DFT results

r2SCAN+D4 gives Cu2AgSbSe4 in #121 an electronic DOS in a window of about ±0.2 eV centered on the Fermi energy of 0.088 states/eV per atom.

MS1 predicts that RhRuTiB in #216 has an electronic DOS in a window of about ±0.2 eV centered on the Fermi energy of 0.089 states/eV per atom.

MS-B86bl predicts that Mo3Sb in #223 (+1% biaxial strain parallel to (001)) has an electronic DOS in a window of about ±0.2 eV centered on the Fermi energy of 0.693 states/eV per atom.

TM predicts that TiTa2SiC4 in #156 has an electronic DOS in a window of about ±0.2 eV centered on the Fermi energy of 0.473 states/eV per atom.

DFT (LDA) predicts that Ag2Au5Fe in #139 has an electronic DOS in a window of about ±0.2 eV centered on the Fermi energy of 0.770 states/eV per atom, a spin polarisation near the Fermi level of -64.23 %, a maximum local spin moment of 3.020 μ_B, a magnetocrystalline anisotropy energy E_MCA (positive favors an easy axis) of -0.033 meV/atom, a uniaxial magnetocrystalline anisotropy constant K_u (positive for easy axis) of -0.329 MJ/m³ and an orbital moment of the most magnetic element of 0.021 μ_B.

LAK predicts that AlRh2Ta in #123 (uniaxial [110] strain of -3%) has an electronic DOS in a window of about ±0.2 eV centered on the Fermi energy of 0.444 states/eV per atom and an avg. Fermi velocity v_F of 6.539 10⁵ m/s.

hybrid DFT (HSE06) gives ZnCuBaGe2 in #119 an electronic DOS in a window of about ±0.2 eV centered on the Fermi energy of 0.239 states/eV per atom, a Hill-averaged shear modulus G_H of 45.79 GPa, a modulus of elasticity (Hill average) of 110.5 GPa, a second-order elastic constant C11 of 118.8 GPa, a second-order elastic constant C12 of 31.18 GPa and a second-order elastic constant C13 of 39.64 GPa.

DFT (PBEsol) gives ZrVCu2Sn4 in P4mm an electronic DOS in a window of about ±0.2 eV centered on the Fermi energy of 0.440 states/eV per atom, a Hill-averaged shear modulus G_H of 46.21 GPa, a modulus of elasticity (Hill average) of 121.3 GPa, a second-order elastic constant C11 of 169.9 GPa, a second-order elastic constant C12 of 87.78 GPa and a second-order elastic constant C13 of 75.89 GPa.